DFT results

K2MgF4 (space group I4/mmm)
functional: HSE06@PBE
theoretical smallest direct gap: 9.083 eV

indium aluminum nitride (InAlN₂) (space group P3m1)
functional: r2SCAN meta-GGA
effective mass of electrons: 0.18 m0

beta-cristobalite SiO₂ (space group I-42d), +2.25% (001) biaxial strain
functional: BKS (force field)
remark: doubtful
strain energy: 7.216 meV per atom
direction-averaged in-plane stress σ_ip (positive for tension): 3.018 GPa

KAsF6 (space group R-3m)
functional: GW (G0W0@PBE)
theoretical smallest direct gap: 9.928 eV